Q: What does r2SCAN give for SbO(AsO4) [P212121] (for T = 300 K)?
A: The wavenumber below which modes carry 50% of the heat in a polycrystal with 100 nm grains is 69 cm⁻¹ and the wavenumber below which modes carry 90% of the heat in a polycrystal with 100 nm grains is 170 cm⁻¹.

Q: What does r2SCAN give for SrMg2(AsO4)2 [P-1] (for T = 300 K)?
A: The wavenumber below which modes carry 50% of the heat in a polycrystal with 100 nm grains is 64 cm⁻¹ and the wavenumber below which modes carry 90% of the heat in a polycrystal with 100 nm grains is 187 cm⁻¹.

Task: estimate the r2SCAN result for GeIrTe [P21/c] (for T = 600 K).
Answer: wavenumber below which modes carry 50% of the heat in a polycrystal with 100 nm grains 78 cm⁻¹ and wavenumber below which modes carry 90% of the heat in a polycrystal with 100 nm grains 140 cm⁻¹

Q: What does r2SCAN+rVV10 give for KZnAs [P-6m2] (at 300 K)?
A: The wavenumber below which modes carry 50% of the heat in a polycrystal with 100 nm grains is 76 cm⁻¹ and the wavenumber below which modes carry 90% of the heat in a polycrystal with 100 nm grains is 158 cm⁻¹.

Task: estimate the r2SCAN+U result for Rb2Ni2TeO6 [C2/m] (for T = 300 K).
Answer: wavenumber below which modes carry 50% of the heat in a polycrystal with 100 nm grains 97 cm⁻¹ and wavenumber below which modes carry 90% of the heat in a polycrystal with 100 nm grains 226 cm⁻¹

Task: estimate the r2SCAN result for HfTaO3N [P21] (for T = 300 K).
Answer: wavenumber below which modes carry 50% of the heat in a polycrystal with 100 nm grains 98 cm⁻¹ and wavenumber below which modes carry 90% of the heat in a polycrystal with 100 nm grains 265 cm⁻¹

Q: What does r2SCAN give for ZnAl2Se2S2 [C2] (at 300 K)?
A: The wavenumber below which modes carry 50% of the heat in a polycrystal with 100 nm grains is 60 cm⁻¹ and the wavenumber below which modes carry 90% of the heat in a polycrystal with 100 nm grains is 132 cm⁻¹.

Q: What does r2SCAN+rVV10 give for ordered BaTe0.5Se2.5 [Cm] (for T = 300 K)?
A: The wavenumber below which modes carry 50% of the heat in a polycrystal with 100 nm grains is 35 cm⁻¹ and the wavenumber below which modes carry 90% of the heat in a polycrystal with 100 nm grains is 77 cm⁻¹.

Task: estimate the r2SCAN result for BaNd2PtO5 [P4/mbm] (for T = 300 K).
Answer: wavenumber below which modes carry 50% of the heat in a polycrystal with 100 nm grains 81 cm⁻¹ and wavenumber below which modes carry 90% of the heat in a polycrystal with 100 nm grains 346 cm⁻¹

Q: What does r2SCAN give for K2CN2 [C2/m] (for T = 300 K)?
A: The wavenumber below which modes carry 50% of the heat in a polycrystal with 100 nm grains is 83 cm⁻¹ and the wavenumber below which modes carry 90% of the heat in a polycrystal with 100 nm grains is 143 cm⁻¹.

Q: What does r2SCAN+rVV10 give for NaSrP [P-62m] (for T = 600 K)?
A: The wavenumber below which modes carry 50% of the heat in a polycrystal with 100 nm grains is 61 cm⁻¹ and the wavenumber below which modes carry 90% of the heat in a polycrystal with 100 nm grains is 170 cm⁻¹.

Task: estimate the r2SCAN result for NaS2 [I-42d] (at 300 K).
Answer: wavenumber below which modes carry 50% of the heat in a polycrystal with 100 nm grains 34 cm⁻¹ and wavenumber below which modes carry 90% of the heat in a polycrystal with 100 nm grains 109 cm⁻¹

Task: estimate the r2SCAN+U result for Zn2Fe3CrO8 [R-3m] (at 300 K).
Answer: wavenumber below which modes carry 50% of the heat in a polycrystal with 100 nm grains 97 cm⁻¹ and wavenumber below which modes carry 90% of the heat in a polycrystal with 100 nm grains 237 cm⁻¹

Task: estimate the r2SCAN+rVV10 result for Ba2CaBi2 [Cmc21] (for T = 600 K).
Answer: wavenumber below which modes carry 50% of the heat in a polycrystal with 100 nm grains 28 cm⁻¹ and wavenumber below which modes carry 90% of the heat in a polycrystal with 100 nm grains 59 cm⁻¹

Q: What does r2SCAN+U give for Ca3Mg2Fe(CO3)6 [P-1] (at 300 K)?
A: The wavenumber below which modes carry 50% of the heat in a polycrystal with 100 nm grains is 87 cm⁻¹ and the wavenumber below which modes carry 90% of the heat in a polycrystal with 100 nm grains is 199 cm⁻¹.

Q: What does r2SCAN give for Zn3Ga2Cr12S24 [I-4m2] (at 300 K)?
A: The wavenumber below which modes carry 50% of the heat in a polycrystal with 100 nm grains is 74 cm⁻¹ and the wavenumber below which modes carry 90% of the heat in a polycrystal with 100 nm grains is 158 cm⁻¹.

Task: estimate the r2SCAN+rVV10 result for CsErZnSe3 [Cmcm] (at 300 K).
Answer: wavenumber below which modes carry 50% of the heat in a polycrystal with 100 nm grains 46 cm⁻¹ and wavenumber below which modes carry 90% of the heat in a polycrystal with 100 nm grains 136 cm⁻¹

Q: What does r2SCAN give for RbBS3 [P21/c] (at 300 K)?
A: The wavenumber below which modes carry 50% of the heat in a polycrystal with 100 nm grains is 65 cm⁻¹ and the wavenumber below which modes carry 90% of the heat in a polycrystal with 100 nm grains is 259 cm⁻¹.

Task: estimate the r2SCAN result for κ-Al2O3 (for T = 600 K).
Answer: wavenumber below which modes carry 50% of the heat in a polycrystal with 100 nm grains 123 cm⁻¹ and wavenumber below which modes carry 90% of the heat in a polycrystal with 100 nm grains 426 cm⁻¹

Q: What does r2SCAN+U give for V2O3F [Imma] (at 300 K)?
A: The wavenumber below which modes carry 50% of the heat in a polycrystal with 100 nm grains is 143 cm⁻¹ and the wavenumber below which modes carry 90% of the heat in a polycrystal with 100 nm grains is 334 cm⁻¹.

Task: estimate the r2SCAN+rVV10 result for La2ZnS4 [Pnma] (for T = 300 K).
Answer: wavenumber below which modes carry 50% of the heat in a polycrystal with 100 nm grains 43 cm⁻¹ and wavenumber below which modes carry 90% of the heat in a polycrystal with 100 nm grains 122 cm⁻¹

Task: estimate the r2SCAN result for MgGaRhO4 [Imma] (for T = 300 K).
Answer: wavenumber below which modes carry 50% of the heat in a polycrystal with 100 nm grains 129 cm⁻¹ and wavenumber below which modes carry 90% of the heat in a polycrystal with 100 nm grains 275 cm⁻¹

Q: What does r2SCAN+U give for Cu2GaCrO4 [P-3m1] (for T = 300 K)?
A: The wavenumber below which modes carry 50% of the heat in a polycrystal with 100 nm grains is 143 cm⁻¹ and the wavenumber below which modes carry 90% of the heat in a polycrystal with 100 nm grains is 300 cm⁻¹.

Q: What does r2SCAN give for LiCdBO3 [P-1] (for T = 600 K)?
A: The wavenumber below which modes carry 50% of the heat in a polycrystal with 100 nm grains is 55 cm⁻¹ and the wavenumber below which modes carry 90% of the heat in a polycrystal with 100 nm grains is 269 cm⁻¹.

Q: What does r2SCAN+U give for BaNiNpO6 [C2] (for T = 300 K)?
A: The wavenumber below which modes carry 50% of the heat in a polycrystal with 100 nm grains is 54 cm⁻¹ and the wavenumber below which modes carry 90% of the heat in a polycrystal with 100 nm grains is 253 cm⁻¹.

Q: What does r2SCAN+rVV10 give for Cs5As2Br12 [R-3m] (for T = 300 K)?
A: The wavenumber below which modes carry 50% of the heat in a polycrystal with 100 nm grains is 19 cm⁻¹ and the wavenumber below which modes carry 90% of the heat in a polycrystal with 100 nm grains is 74 cm⁻¹.

Q: What does r2SCAN give for LaMg2H7 [P41212] (for T = 300 K)?
A: The wavenumber below which modes carry 50% of the heat in a polycrystal with 100 nm grains is 74 cm⁻¹ and the wavenumber below which modes carry 90% of the heat in a polycrystal with 100 nm grains is 201 cm⁻¹.

Q: What does r2SCAN+rVV10 give for CrPS4 [C2/m] (for T = 600 K)?
A: The wavenumber below which modes carry 50% of the heat in a polycrystal with 100 nm grains is 62 cm⁻¹ and the wavenumber below which modes carry 90% of the heat in a polycrystal with 100 nm grains is 185 cm⁻¹.

Q: What does r2SCAN+rVV10 give for Y2GeSe4 [Fd-3m] (for T = 300 K)?
A: The wavenumber below which modes carry 50% of the heat in a polycrystal with 100 nm grains is 42 cm⁻¹ and the wavenumber below which modes carry 90% of the heat in a polycrystal with 100 nm grains is 128 cm⁻¹.

Q: What does r2SCAN+rVV10 give for Ga5P3Te3 [Pmm2] (for T = 300 K)?
A: The wavenumber below which modes carry 50% of the heat in a polycrystal with 100 nm grains is 63 cm⁻¹ and the wavenumber below which modes carry 90% of the heat in a polycrystal with 100 nm grains is 126 cm⁻¹.

Q: What does r2SCAN give for Mg2TeO5 [C2/c] (for T = 300 K)?
A: The wavenumber below which modes carry 50% of the heat in a polycrystal with 100 nm grains is 102 cm⁻¹ and the wavenumber below which modes carry 90% of the heat in a polycrystal with 100 nm grains is 296 cm⁻¹.

Q: What does r2SCAN give for La4N2S3 [C2/c] (for T = 300 K)?
A: The wavenumber below which modes carry 50% of the heat in a polycrystal with 100 nm grains is 51 cm⁻¹ and the wavenumber below which modes carry 90% of the heat in a polycrystal with 100 nm grains is 342 cm⁻¹.